Task: estimate the WC result for VMnP(100) surface (P4/nmm) (8.7 Å film) (remark: doubtful: it includes the strain energy of another functional's geometry).
Answer: surface formation energy 2.4 J m-2

Task: estimate the r2SCAN+rVV10 result for a neutral selenium vacancy (V<sub>Se</sub>) (site 2 of 3) in ZrTiSe<sub>3</sub>Te (Pm) (24-atom cell).
Answer: electronic density of states near the Fermi level (within about 0.4 eV) 0.376 states/eV per atom

Task: estimate the DFT-PBE result for Hf2Si2PI (P4mm).
Answer: electronic density of states near the Fermi level (within about 0.4 eV) 0.278 states/eV per atom

Task: estimate the DFT-PBEsol result for ordered Sn<sub>0.5</sub>Si<sub>0.5</sub>O<sub>2</sub> (Cmmm) (remark: doubtful: it includes the strain energy of another functional's geometry).
Answer: heat of formation -2.2 eV atom⁻¹